Al₅N₃As₂ (R3m)
functional: DFT (r2SCAN)
density: 3.670 g/cm³
mean distance to the nearest neighbour: 2.077 Å
lattice constant a: 3.159 Å
lattice constant c: 51.32 Å
mean distance from the Al site to its first shell of neighbours: 2.133 Å

MgNi₂Al (P4/mmm)
functional: PBEsol+DMFT
largest lasting moment of a d shell in the paramagnet: 0.070 μB
largest instantaneous moment of a d shell: 0.906 μB
mass enhancement of the quasiparticles: 1.212